Within PBEsol, the band of the Si-Si stretch of SiH3 bonded to Si (mixed with the motion of the slab's own bonds; Si-Si stretch of SiH2 bonded to two Si; one mode per cell) at the reacting site after the step Si2H6(g) → Si2H5* + H* (at two bonded surface atoms (bare Si and bare Si)) on otherwise H-terminated Si(110) (computational cell 1.3 nm² in area) (remark: the product may have lower forms) is found to have a mean length of the stretching bonds of 2.341 Å.

An ordered monolayer of the amine C12H27N (R-NH2 → RNH2*, R = dodecyl) on bare Ru(0001) (4.54 molecules per nm², 2 per cell) was studied in rev-vdW-DF2 (remark: this kind of calculation missed its lab check; such changes were mostly too negative), where its change in work function on coating equals -2.85 eV.

the decomposition of surface-bound BHBr to surface-bound BBr and hydrogen adatom on Mo(110) was studied in RPBE//rev-vdW-DF2, where its activation barrier from the adsorbed reactant equals 0.24 eV.

Within rev-vdW-DF2, CH₃N(CH₃)CHCN(CH₃)CH₃* on Co(0001) is found to have a net Bader charge on the adsorbate of -0.50 e, a work function change on adsorption (one adsorbate per 0.85 nm²) of -1.75 eV and a highest harmonic wavenumber of the adsorbate of 3025 cm-1.

*Al(C₂H₅)₂Cl → *Al(C₂H₅)₂ + *Cl on the Al/Ir-terminated IrAl(110) facet was studied in harmonic transition-state theory on RPBE//rev-vdW-DF2, where its log10 of the forward rate constant in s⁻¹ (200 °C) equals 9.3, its log10 of the forward rate constant in s⁻¹ (300 °C) equals 9.8, its log10 of the forward rate constant in s⁻¹ (400 °C) equals 10.3, its log10 of the backward rate constant in s⁻¹ (300 °C, per site at unit coverages) equals 11.4 and its log10 of the reaction probability per collision from the gas (300 °C) equals -3.0.

The reaction O-SiH(NMe2)2* + OH → O-Si(NMe2)2(OH)* + H (ligand's substitution by a radical; following O-H* + SiH(NMe2)3 → O-SiH(NMe2)2* + HNMe2; the grafted Si is bonded to one O of the surface) on SiO₂(101) surface (α-cristobalite) bearing 4.9 OH/nm² as single silanols (slab model with a 1.63 nm² lateral cell) was studied in HSE06-D3(BJ)//r2SCAN+rVV10 (remark: not checked against measurements; a higher saddle may lie on the way; depends on whether the radical takes a hydrogen bond; the surface has already gained unpaired spins), where its activation barrier (from the adsorbed state) equals -0.03 eV.

P at the N position in β-Si₃N₄ (P6₃/m) (3-fold Si-coordinated N site, mean distance 1.74 Å, total magnetic moment 1 μB for q = -1 and 0 μB for q = -2, metastable configuration for q = -2) was studied in DD-r2SCAN + one-dimensional multiphonon theory with HSE06 coupling (remark: one charge is never the lowest (negative U); such values missed their lab check badly, and real capture can be far faster), where its direct multiphonon capture cross-section at 300 K (electron capture at charge -1) equals 1e-17 cm².

Within DD-PBE0, an interstitial N₂ in amorphous InGaZnO_x (In:Ga:Zn = 3:2:1) (adjacent to a void, where the charge 0 state is an N₂ molecule with no metal bound to either N, Fermi energy at the conduction band edge, relative to gaseous N₂) (remark: a learned potential made the glass; not checked against measurements; without dispersion; one site in one model) is found to have a formation energy (charge 0) of 0.61 eV.

the gas-phase dissociation SnH3Et → SnH3 + C2H5 was studied in ωB97M-V//ωB97X-D3(BJ) (remark: not checked against measurements), where its bond dissociation energy at 0 K equals 2.72 eV.

An O atom (bonded to 1 In and 2 Ga; 3.43 Å from the defect) at an O vacancy (charge +2; the missing O was bonded to 2 In and 1 Ga; nearest metals In at 2.4 Å, Ga at 2.6 Å, Ga at 2.8 Å, In at 3.0 Å and Ga at 3.2 Å) in amorphous In-Ga-Zn oxide (In:Ga:Zn = 1:2:1) was studied in r2SCAN (remark: not checked against measurements; a learned potential made the glass; without the cell's charged background, about 0.2 eV higher per unit of positive charge; with the core hole its sign may differ), where its initial-state O 1s binding-energy shift (relative to its element's mean in the defect-free film) equals -0.09 eV and its initial-state O 1s binding-energy shift (relative to the same atom without the defect) equals 0.26 eV.

Interstitial Li in C (Fd-3m) (charge -1, no free-carrier scattering, 1e20 defects/cm³, 300 K, relaxation-time approximation) was studied in PBEsol (partly with r2SCAN force constants) + T-matrix and Boltzmann transport (remark: the same calculation in r2SCAN missed its lab check on dopants that give free carriers; from a small supercell, whose images affect the defect strongly), where its phonon frequency (below which 50% of the heat is carried) equals 6.1 THz and its phonon mean free path (below which 50% of the heat is carried) equals 1400 nm.

the aqueous cleavage of the Si-Si bond of SiH2(OH)-SiH2BH3⁻ (a cluster model of boron-doped silicon) by F⁻ (3 additional explicit water molecules, 1 M etchant, associative mechanism) was studied in DLPNO-CCSD(T)/CBS//B3LYP-D4 plus ωB97M-V/SMD solvation (remark: this method missed its lab check; continuum solvation is poor at so high a charge), where its Gibbs energy of the reactant complex relative to the separated reactants (25 °C) equals 32.5 kJ/mol, its Gibbs energy of the first transition state relative to the separated reactants (Si-F forms, 25 °C) equals 76.6 kJ/mol, its Gibbs energy of the intermediate relative to the separated reactants (adduct, 25 °C) equals 58.4 kJ/mol, its Gibbs energy of the second transition state relative to the separated reactants (Si-Si breaks and 2 H transfers, 25 °C) equals 130.6 kJ/mol and its Gibbs energy of the product complex relative to the separated reactants (25 °C) equals -66.2 kJ/mol.

the reaction SiCl3F* → SiCl3* + F* on Si-terminated C54-TiSi2(111) was studied in harmonic transition-state theory on r2SCAN+rVV10//rev-vdW-DF2 (remark: the same calculation in rev-vdW-DF2 missed its lab check on barriers; DFT didn't follow the whole path), where its log10 of the forward rate constant in s⁻¹ (200 °C) equals 3.3, its log10 of the forward rate constant in s⁻¹ (300 °C) equals 4.9, its log10 of the forward rate constant in s⁻¹ (400 °C) equals 5.9, its log10 of the backward rate constant in s⁻¹ (300 °C, per site at unit coverages) equals 2.9 and its log10 of the reaction probability per collision from the gas (300 °C) equals -8.3.

Within r2SCAN+rVV10, a slab model of the orthorhombic Pca21 HfO₂ (111) surface (free-standing, 5 cation layers) (polar axis c, with 1 × (O²⁻ added on the positive face and O²⁻ taken off on the negative face) per 45 Å² cell) (remark: not checked against measurements; the k-mesh can miss a band edge) is found to have an electron affinity (from the bulk band edge, polarization's positive face) of 1.88 eV and an electron affinity (from the bulk band edge, polarization's negative face) of 1.03 eV.

the reaction Ti(N(CH3)2)3Cp(NH)* + H* → Ti(N(CH3)2)2Cp(NH)* + HN(CH3)2* on N/Ti-terminated TiN(100) was studied in optB88-vdW//rev-vdW-DF2 (remark: the same calculation in rev-vdW-DF2 missed its lab check; a lower path, on which other bonds change too, may exist), where its activation barrier from the separately adsorbed reactants equals 0.62 eV.

Within r2SCAN-D4//PBE0-D3(BJ), the gas-phase reaction Cu(hfac)(OH2) → Cu(hfac) + H2O (hfac: hexafluoroacetylacetonato) (remark: this method missed its lab check) is found to have a bond dissociation enthalpy at 298 K of 93.4 kJ/mol.

Within r2SCAN+rVV10, B at the Mo position in 3R-MoS₂ (remark: the spin is unsure) is found to have a unpaired electrons (charge 0) of 1, a unpaired electrons (charge -2) of 1, a local moment on the B atom (charge 0, in its PAW sphere) of 0.00 μB and a local moment on the B atom (charge -2, in its PAW sphere) of 0.01 μB.

An ordered monolayer of the thiol C18H38S (R-SH → RS* + ½ H2, R = octadecyl) on Ag(111) (clean surface) (surface density 3.97 molecules per nm², 2 in each cell) was studied in rev-vdW-DF2 (remark: without the metal adatoms that real thiolates bind), where its number of gauche bonds in the tails equals 0 per cell, its mean number of bonds to the surface equals 2.5 per molecule and its mean bond length from the molecule's S to the surface's Ag equals 2.58 Å.

Si (Fd-3m) with Al on 0.463% of the Si sites (2.3×10²⁰ cm⁻³) (periodic array of neutral dopants, at the undoped r2SCAN lattice, no spin-orbit coupling) was studied in r2SCAN (remark: not checked against measurements), where its Fermi level below the valence band edge equals 0.110 eV and its Fermi level below the conduction band edge equals 0.857 eV.

the aqueous cleavage of the Zr-N bond of Zr(OH)3-NHZr(OH)3 (a cluster model of the oxidised surface of a nitride of Zr) by OH⁻ (3 further explicit waters, etchant at 1 mol/L, hydrolysis) was studied in r2SCAN-D4/SMD//B3LYP-D4 (remark: this method missed its lab check; the change with temperature is unreliable; rough, as its top isn't a saddle; the metal has fewer neighbors than in many solids, so may react far more easily than its film; the metal may hold too few waters; ωB97M-V's barriers on metals are below measured ones; forms with a further bridge, which can be much lower, were left out), where its log10 of the Eyring rate per bond in s⁻¹ (80 °C, 1 mol/L of etchant) equals 6.7.

Within r2SCAN, an O atom (bonded to 1 Ga and 2 Zn; 3.02 Å from the defect) at interstitial H (charge +1; as a hydroxyl; nearest metals Zn at 2.3 Å, Ga at 2.4 Å, Zn at 2.6 Å, Zn at 2.8 Å and Ga at 3.1 Å) in amorphous gallium-zinc oxide (2:1 Ga:Zn) (remark: such values missed their lab check; a learned potential made the glass; the sign means little, as η is near 1) is found to have a quadrupole coupling C_Q of ¹⁷O of -3.90 MHz and a field-gradient asymmetry η of 1.

the gas-phase reaction Al(CH3CH(CH2)CH3)2(N(CH3)2) → Al(CH3CH(CH2)CH3)2 + N(CH3)2 was studied in RPBE//PBE0-D3(BJ) (remark: not checked against measurements), where its reaction enthalpy at 298 K equals 328.3 kJ/mol.

an intralayer S interstitial in free-standing monolayer Janus 2H-WSSe was studied in rev-vdW-DF2 (remark: the same atoms are lower as another defect; such values missed their lab check), where its transition level above valence band (+2/+1) equals -0.63 eV, its transition level below conduction band (+2/+1) equals 2.37 eV, its transition level relative to the vacuum level (+2/+1) equals -6.27 eV, its transition level above valence band (+1/0) equals 0.11 eV, its transition level below conduction band (+1/0) equals 1.63 eV and its transition level relative to the vacuum level (+1/0) equals -5.53 eV.

Pt_Ta in a-Ta₃₆Si₁₄N₅₀ (averaged over sites) was studied in PBEsol on r2SCAN geometries (remark: not checked against measurements; a learned potential made the glass; the glass settled further at some sites; only 1 site gave a value; sites were chosen for an easy hop of the host's atom), where its barrier to hop into a neighbouring Ta vacancy equals 1.44 eV.